DFT-LDA gives A15 Cr3Ge (remark: without LO-TO splitting) a highest optical phonon frequency at Γ of 338 cm^-1.
rVV10 predicts that PtAgC4N4 [Cmcm] (lattice fixed to that of NiAgC4N4) has a near-Fermi-level density of states (DOS, window half-width ≈ 0.4 eV) of 0.278 states/eV per atom.
rVV10 predicts that BiSe2S3F [P1] has a ΔHf of -0.48 eV/atom.
r2SCAN meta-GGA gives Zn2GeSiN4 [I-4] (remark: doubtful) a hole effective mass (harmonic mean over directions) of 1.291 m_0.
HSE06 hybrid DFT gives Ba2TiTaO6 [P4/mmm] (lattice fixed to that of Ba2AlTaO6) a near-Fermi-level density of states (DOS, window half-width ≈ 0.2 eV) of 0.130 states/eV per atom.
MS0 predicts that CsLaSe2 [P-3m1] has a theoretical smallest direct gap of 3.033 eV.
DFT (PBEsol) gives Cd5SSe4 [I-4] a me* of 0.06 m_0.
HSE12s predicts that In3AlP2Sb2 [Pmm2] (lattice fixed to that of In3AlP2As2) has a theoretical smallest direct gap of 1.131 eV.